Compound  Space group  Functional  Result
SrAg₃As₂  C2/m, monoclinic  DFT-r2SCAN  electrons per atom (filled shells, Ag 4d) 9.8; band centre from the Fermi level (filled shells, Ag 4d) -4.93 eV; electrons per atom (filled shells, As 4s) 1.8; band centre from the Fermi level (filled shells, As 4s) -11.13 eV; electrons per atom (filled shells, As 4p) 4.3; band centre from the Fermi level (filled shells, As 4p) -3.08 eV
FePd₃Pt₂  P2₁/m, monoclinic  DFT-r2SCAN  electrons per atom (filled shells, Fe 3d) 6.4; band centre from the Fermi level (filled shells, Fe 3d) -3.79 eV; electrons per atom (filled shells, Pd 4d) 9.3; band centre from the Fermi level (filled shells, Pd 4d) -2.79 eV; electrons per atom (filled shells, Pt 5d) 9.0; band centre from the Fermi level (filled shells, Pt 5d) -3.29 eV
Ba₃AgTe₂O₉  P3̄m1, trigonal  DFT-r2SCAN  electrons per atom (filled shells, Te 5p) 1.4; band centre from the Fermi level (filled shells, Te 5p) -6.69 eV; electrons per atom (filled shells, O 2p) 5.1; band centre from the Fermi level (filled shells, O 2p) -3.86 eV
CaZrV₂O₇  C2, monoclinic  r²SCAN+U  electrons per atom (filled shells, Zr 4d) 1.7; band centre from the valence band top (filled shells, Zr 4d) -5.36 eV; electrons per atom (filled shells, V 3d) 3.0; band centre from the valence band top (filled shells, V 3d) -4.16 eV; electrons per atom (filled shells, O 2p) 5.0; band centre from the valence band top (filled shells, O 2p) -4.42 eV
LaAg₄Al  Cmmm, orthorhombic  DFT-r2SCAN  electrons per atom (filled shells, La 5d) 2.3; band centre from the Fermi level (filled shells, La 5d) -2.10 eV; electrons per atom (filled shells, La 4f) 0.1; band centre from the Fermi level (filled shells, La 4f) -2.27 eV; electrons per atom (filled shells, Ag 4d) 9.8; band centre from the Fermi level (filled shells, Ag 4d) -5.11 eV
Gd₅CoSb₂  Pnma, orthorhombic  r²SCAN+rVV10  electrons per atom (filled shells, Gd 5d) 2.2; band centre from the Fermi level (filled shells, Gd 5d) -2.10 eV; electrons per atom (filled shells, Gd 4f) 7.0; band centre from the Fermi level (filled shells, Gd 4f) -5.69 eV; electrons per atom (filled shells, Co 3d) 7.8; band centre from the Fermi level (filled shells, Co 3d) -2.25 eV
Sr₂Rh₄SnSb₃  P4̄m2, tetragonal  DFT-r2SCAN  electrons per atom (filled shells, Sb 5s) 1.6; band centre from the Fermi level (filled shells, Sb 5s) -10.14 eV; electrons per atom (filled shells, Sb 5p) 3.5; band centre from the Fermi level (filled shells, Sb 5p) -3.69 eV
KLiBi2F8  P-1  DFT-r2SCAN  electrons per atom (filled shells, F 2p) 5.7; band centre from the valence band top (filled shells, F 2p) -2.36 eV
C14N4Cl4F6  P-1  r²SCAN+rVV10  electrons per atom (filled shells, C 2p) 2.2; band centre from the valence band top (filled shells, C 2p) -5.55 eV; electrons per atom (filled shells, N 2p) 3.5; band centre from the valence band top (filled shells, N 2p) -3.36 eV; electrons per atom (filled shells, Cl 3p) 5.0; band centre from the valence band top (filled shells, Cl 3p) -2.75 eV
TiNb₂C₂  C2/c, monoclinic  DFT-r2SCAN  electrons per atom (filled shells, Ti 3d) 2.8; band centre from the Fermi level (filled shells, Ti 3d) -2.63 eV; electrons per atom (filled shells, Nb 4d) 4.0; band centre from the Fermi level (filled shells, Nb 4d) -3.11 eV; electrons per atom (filled shells, C 2p) 3.3; band centre from the Fermi level (filled shells, C 2p) -4.04 eV
Ti10CuSb5  I422  DFT-r2SCAN  electrons per atom (filled shells, Ti 3d) 3.1; band centre from the Fermi level (filled shells, Ti 3d) -1.46 eV; electrons per atom (filled shells, Cu 3d) 9.6; band centre from the Fermi level (filled shells, Cu 3d) -3.41 eV; electrons per atom (filled shells, Sb 5s) 1.5; band centre from the Fermi level (filled shells, Sb 5s) -10.55 eV
LaCo5P2  Immm  DFT-r2SCAN  electrons per atom (filled shells, P 3p) 3.7; band centre from the Fermi level (filled shells, P 3p) -5.22 eV
ScHfPt₂  Cmcm, orthorhombic  DFT-r2SCAN  electrons per atom (filled shells, Sc 3d) 1.8; band centre from the Fermi level (filled shells, Sc 3d) -3.18 eV; electrons per atom (filled shells, Hf 5d) 2.9; band centre from the Fermi level (filled shells, Hf 5d) -3.18 eV; electrons per atom (filled shells, Pt 5d) 8.9; band centre from the Fermi level (filled shells, Pt 5d) -4.20 eV
CaRhAl₄Si₂  P4/mmm, tetragonal  DFT-r2SCAN  electrons per atom (filled shells, Rh 4d) 8.6; band centre from the Fermi level (filled shells, Rh 4d) -3.53 eV; electrons per atom (filled shells, Al 3p) 2.1; band centre from the Fermi level (filled shells, Al 3p) -4.25 eV; electrons per atom (filled shells, Si 3p) 3.3; band centre from the Fermi level (filled shells, Si 3p) -3.83 eV
Y2NCl3  Pbcn  DFT-r2SCAN  electrons per atom (filled shells, Y 4d) 1.5; band centre from the valence band top (filled shells, Y 4d) -2.17 eV; electrons per atom (filled shells, N 2p) 4.1; band centre from the valence band top (filled shells, N 2p) -0.55 eV; electrons per atom (filled shells, Cl 3p) 5.5; band centre from the valence band top (filled shells, Cl 3p) -2.78 eV
Ge₄As₂Te₇  R3̄m, rhombohedral  r²SCAN+rVV10  electrons per atom (filled shells, Ge 4s) 1.9; band centre from the valence band top (filled shells, Ge 4s) -7.66 eV; electrons per atom (filled shells, Ge 4p) 2.2; band centre from the valence band top (filled shells, Ge 4p) -4.19 eV; electrons per atom (filled shells, As 4s) 1.9; band centre from the valence band top (filled shells, As 4s) -11.15 eV